When scandium incorporated on the indium sublattice (Sc_In) in rhombohedral IGZO [No. 160] (1 of 4 replaced) is calculated with r²SCAN, the a is 3.311 angstrom, the lattice constant c is 25.76 angstrom, the average distance from the impurity site to the 6 nearest atoms is 2.150 angstrom and the relative change in mean atomic volume is -0.690 %.
When a neutral Se interstitial in Zr5Sb3Se [P63/mcm] (36-atom cell, from the pure elements) is calculated with BLYP (remark: doubtful: it includes the strain energy of another functional's geometry), the energy of formation is 4.21 eV.
When hexagonal Zr3Ir2RhGa3(10-10) [No. 189] (film 12.4 angstroms in thickness) is calculated with r²SCAN, the vacuum work function is 4.14 eV.
When tetragonal Pd2Au2Al [No. 139] is calculated with r²SCAN, the DOS within ~0.4 eV of E_F is 0.292 states/eV per atom.
When a neutral vacant fluorine site (Va_F) in monoclinic ZrVO4F [No. 12] (supercell size: 28 atoms) is calculated with DD-RSH-CAM, the calculated widest band gap in the vicinity of the Fermi level is 3.067 eV, the net spin magnetization integrated over the cell is 1 μ_B and the maximum spin magnetic moment on a single atom is 0.461 μ_B.
When cobalt incorporated on the silicon sublattice (Co_Si) in cubic triiron silicide [No. 225] (1 of 8 replaced) is calculated with GGA-PBEsol, the energy of substitution is 1.83 eV.
When Hf6In2S [Fm-3m] is calculated with r²SCAN, the mean atomic volume is 21.5 Å^3/atom.
When Co3Cu3S8 [R-3m] is calculated with GGA-PBEsol, the DOS within ~0.4 eV of E_F is 0.577 states/eV per atom.
We ran GGA-PBEsol on a neutral molybdenum antisite on the lithium site (Mo_Li) in monoclinic Li2MoOF5 [No. 8] (supercell size: 27 atoms) (remark: doubtful: differences from other cells or methods may come from unequal k-meshes, smearings or other settings) and found that its maximum spin magnetic moment on a single atom is 1.507 μ_B.
When Bi substituting for Si (site 2 of 5) in CaSi2O5 [P-1] (1 in 8) is calculated with GGA-PBEsol, the net spin magnetization integrated over the cell is 1 μ_B and the maximum spin magnetic moment on a single atom is 0.141 μ_B.
We ran HSEsol on the (001) surface of Sc2BiO [P4/nmm] (8.3 Å film) and found that its calculated E_gap is 0.00 eV.
When monoclinic Ba2Sr4N3H3 [No. 12] is calculated with r²SCAN, the Θ_D (elastic) is 270.8 K.
When monoclinic In8TeS2Se5 [No. 6] is calculated with rVV10, the Voigt–Reuss–Hill shear modulus is 13.71 GPa, the Young's modulus (Voigt–Reuss–Hill average) is 35.25 GPa and the Voigt-Reuss-Hill Poisson ratio ν_VRH is 0.286.
When the (10-10) surface of CaAg4ZnGa2 [R-3m] (6.4 Å film) is calculated with GGA-PBEsol, the surface energy per unit area is 0.93 J m-2.
When tantalum incorporated on the titanium sublattice (Ta_Ti) (next to 9 Pd and 5 Ti) in tetragonal Ti3Pd5 [No. 123] (1 of 12 replaced) is calculated with r²SCAN, the energy of substitution is 0.90 eV.
We ran r²SCAN+rVV10 on a 2D sheet of monoclinic MgV2O2F8 [No. 12] (thickness of 2 layers) and found that its calculated minimum direct band gap is 3.790 eV.
When zirconium incorporated on the hafnium sublattice (Zr_Hf) in orthorhombic Hf2TaNbGe2 [No. 71] (1 of 10 replaced) is calculated with r²SCAN, the a is 3.828 angstrom, the cell length b is 3.877 angstrom, the lattice constant c is 14.77 angstrom, the average distance from the impurity site to the 5 nearest atoms is 2.795 angstrom and the relative change in mean atomic volume is 0.222 %.
We ran AM05 on hexagonal ScAuSn(10-10) [No. 186] (film 3.9 angstroms in thickness) (remark: doubtful: it includes the strain energy of another functional's geometry) and found that its surface energy per unit area is 1.46 J m-2.
When Ta3TiMo2Pt2 [I4mm] is calculated with r²SCAN+SOC (remark: doubtful: it includes the strain energy of another functional's geometry), the mixing energy relative to Ti2MoPt and Ta2MoPt in the P4/mmm structure is -14.64 meV per atom.
We ran GGA-PBEsol on the (010) surface of ZrGeO4 [P21/c] (9.3 Å film) and found that its EA is 4.76 eV.
When orthorhombic HfZrSn [No. 62] is calculated with vdW-DF2, the DOS within ~0.4 eV of E_F is 0.839 states/eV per atom.
We ran PET-OMat-S (machine-learned potential) on cubic Mn8Fe3NiAs4 [No. 215] and found that its formation energy from the elements is -0.08 eV atom⁻¹.
When a neutral vacant zinc site (Va_Zn) (site 2 of 4) in trigonal Ta3MoZn8 [No. 156] (supercell size: 36 atoms, reference: pure elements) is calculated with PET-MAD-S 1.6 (machine-learned potential), the energy of formation is 1.78 eV.
When orthorhombic BiSbTe3 [No. 31] is calculated with TM (remark: doubtful), the CBM effective mass is 0.23 m_0.